Calculated properties

crystal  case  functional  remark  thermodynamic threshold energy at 0 K [eV]
the gas-phase dissociative electron attachment e⁻ + GaCl3(AsH3) → GaCl2(AsH3) + Cl⁻  -  ωB97M-V//ωB97X-D3(BJ)  not checked against measurements  0.71
gas-phase dissociative electron attachment e⁻ + SiH2(OMe)2 → SiH2(OMe)⁻ + OCH3  -  PBE0-D3(BJ)//ωB97X-D3(BJ)  not checked against measurements  3.51
gas-phase ion-pair formation e⁻ + AsH2Et → AsH2⁻ + C2H5⁺ + e⁻  -  r²SCAN-D4//ωB97X-D3(BJ)  not checked against measurements  9.46
gas-phase dissociative ionization e⁻ + Mo(NtBu)2(OH)2 → Mo(NtBu)(OH)2 + NtBu⁺ (rearranged) + 2 e⁻  -  ωB97M-V//ωB97X-D3(BJ)  not checked against measurements; a ground state's spin is unsure  10.37
gas-phase DEA pathway of GeH2(CF3) with GeH2⁻ as the ionic fragment and CF3 as the neutral fragment  -  B2GP-PLYP-D3(BJ)//ωB97X-D3(BJ)  not checked against measurements  1.06
the gas-phase dissociative electron attachment e⁻ + IO → O⁻ + I  -  ωB97M-V//ωB97X-D3(BJ)  not checked against measurements  0.69
the gas-phase ion-pair formation e⁻ + GeCl3(OH) → GeCl2(OH)⁺ + Cl⁻ + e⁻  -  B2GP-PLYP-D3(BJ)//ωB97X-D3(BJ)  not checked against measurements  8.55
the gas-phase dissociative ionization e⁻ + B(OMe)2 → B(OMe)⁺ + OCH3 + 2 e⁻  -  CCSD(T)//ωB97X-D3(BJ)  not checked against measurements  12.60
the gas-phase dissociative ionization e⁻ + SiFBrI2 → SiFI2 + Br⁺ + 2 e⁻  -  B2GP-PLYP-D3(BJ)//ωB97X-D3(BJ)  not checked against measurements  15.41
gas-phase ion-pair formation e⁻ + InCl2(SMe) → InCl2⁻ + SMe⁺ + e⁻  -  PBE0-D3(BJ)//ωB97X-D3(BJ)  not checked against measurements  8.61
gas-phase dissociative ionization e⁻ + Nb(NtBu)F3 → Nb(NtBu)F2 + F⁺ + 2 e⁻  -  r²SCAN-D4//ωB97X-D3(BJ)  not checked against measurements  23.77
gas-phase ion-pair formation e⁻ + Bi(OMe)2 → Bi(OMe)⁻ + OCH3⁺ (rearranged) + e⁻  -  B2GP-PLYP-D3(BJ)//ωB97X-D3(BJ)  not checked against measurements  8.20
gas-phase dissociative ionization e⁻ + NEt3 → CH3CH2N(CH2CH2)CH2CH3⁺ (rearranged) + H + 2 e⁻  parent molecule: triethylamine  PBE0-D3(BJ)//ωB97X-D3(BJ)  -  8.57
formation of the Mo(O)H2⁺/O⁻ ion pair in electron collisions with free MoO2H2 molecules  -  CCSD(T)//ωB97X-D3(BJ)  not checked against measurements; some of this molecule's thresholds have a large triples correction  13.48
the gas-phase dissociative ionization e⁻ + CH2tBu → Me2C=CH2⁺ + CH3 + 2 e⁻  parent molecule: neopentyl radical  PBE0-D3(BJ)//ωB97X-D3(BJ)  not checked against measurements  9.76
formation of the Si(GeH3)F2⁺/F⁻ ion pair in electron collisions with free Si(GeH3)F3 molecules  -  r²SCAN-D4//ωB97X-D3(BJ)  not checked against measurements  10.97
CH3CCl2 + Cl⁺ + 2e⁻ channel in the electron ionization of gas-phase CH3CCl3  parent molecule: 1,1,1-trichloroethane  ωB97M-V//ωB97X-D3(BJ)  -  16.14
dissociative electron attachment to gas-phase SnHI2 yielding H⁻ and SnI2  -  r²SCAN-D4//ωB97X-D3(BJ)  not checked against measurements  0.61
gas-phase dissociative ionization e⁻ + tfac → CH3C(O)CHCCF3 + O⁺ + 2 e⁻  parent molecule: the neutral radical of the trifluoroacetylacetonato ligand  B2GP-PLYP-D3(BJ)//ωB97X-D3(BJ)  not checked against measurements  18.96
gas-phase SiH3⁺ formation via e⁻ + Ti(SiH3)Cl3 → TiCl3 + SiH3⁺ + 2e⁻  -  PBE0-D3(BJ)//ωB97X-D3(BJ)  not checked against measurements  9.84
gas-phase electron-impact dissociative ionization e + GeHFCl → GeHCl⁺ + F + 2e  -  CCSD(T)//ωB97X-D3(BJ)  not checked against measurements  13.24
dissociative electron attachment to gas-phase TiClBr2 yielding Cl⁻ and TiBr2  -  B2GP-PLYP-D3(BJ)//ωB97X-D3(BJ)  not checked against measurements  0.93
gas-phase dissociative electron attachment e⁻ + Si(OEt)2 → Si(OEt)⁻ + OEt  -  CCSD(T)//ωB97X-D3(BJ)  not checked against measurements; a structure keeps a stray imaginary mode  4.37
F atom elimination from SiFBrI2 upon gas-phase electron capture to leave the SiBrI2⁻ anion  -  PBE0-D3(BJ)//ωB97X-D3(BJ)  not checked against measurements  2.87
gas-phase dissociative ionization e⁻ + SiCl3(OPh) → SiCl3 + OPh⁺ + 2 e⁻  -  B2GP-PLYP-D3(BJ)//ωB97X-D3(BJ)  not checked against measurements  12.77
the gas-phase dissociative ionization e⁻ + NiO → Ni⁺ + O + 2 e⁻  -  B2GP-PLYP-D3(BJ)//ωB97X-D3(BJ)  not checked against measurements; the double hybrid and the other functionals disagree; spin-contaminated  10.32
the gas-phase ion-pair formation e⁻ + W(iPr)F5 → W(iPr)F4⁺ + F⁻ + e⁻  -  PBE0-D3(BJ)//ωB97X-D3(BJ)  not checked against measurements  8.93
gas-phase dissociative electron attachment e⁻ + SeH(NMe2) → SeH⁻ + NMe2  -  PBE0-D3(BJ)//ωB97X-D3(BJ)  not checked against measurements  -0.14
the gas-phase dissociative ionization e⁻ + ZrCl3(NEt2) → ZrCl2(NEt2) + Cl⁺ + 2 e⁻  -  B2GP-PLYP-D3(BJ)//ωB97X-D3(BJ)  not checked against measurements  17.99
gas-phase ion-pair formation e⁻ + Ta(NtBu)(NEt2)2 → Ta(NEt2)2⁺ (rearranged) + NtBu⁻ + e⁻  -  ωB97M-V//ωB97X-D3(BJ)  not checked against measurements; a ground state's spin is unsure; spin-contaminated  11.09
gas-phase ion-pair formation e⁻ + GaCl2(NMe3) → GaCl2⁻ + NMe3⁺ + e⁻  -  r²SCAN-D4//ωB97X-D3(BJ)  not checked against measurements  5.76
gas-phase dissociative electron attachment e⁻ + Sn(tBu)(NMe2)3 → Sn(NMe2)3 + tBu⁻  -  B2GP-PLYP-D3(BJ)//ωB97X-D3(BJ)  not checked against measurements  2.38